r²SCAN+rVV10 predicts that a surface O atom (bonded to 2 Al, and to C of the adsorbate; 0.1 Å above the adsorbate-free surface's top heavy atom) beside intact adsorbed acetylacetone (enol) on pristine am-Al2O3 surface (coverage = 0.90/nm2) (remark: one small patch, and a learned potential made the glass; at best metastable, as a reacted form is lower) has a shortest O–Al bond length of 1.79 Å, a max. O-Al bond distance of 2.00 Å and an O–C(ads) bond length of 1.43 Å.